{"formula": "substitutional La on the Ta site in amorphous Ta4N", "case": "mean over sites", "xc": "DFT-r2SCAN", "remark": "a learned potential made the glass", "Bader charge of La [e]": 0.65, "Bader volume of La [Å³]": 19.9, "magnetic moment of La [μB]": 0, "distance from La to its nearest atom [Å]": 2.45}
{"formula": "titanium(IV) carbide", "sg": "Fm-3m, #225", "case": "La diffusion by exchange with a vacancy, on Ti's site, paired with a vacancy of Ti", "xc": "DFT-r2SCAN", "Bader charge of La (at the transition state) [e]": 1.37, "magnetic moment of La (at the transition state) [μB]": 0, "relaxation volume (at the transition state) [Å³]": 17.8, "shortest La-C distance (at the transition state) [Å]": 2.39, "shortest La-Ti distance (at the transition state) [Å]": 2.90}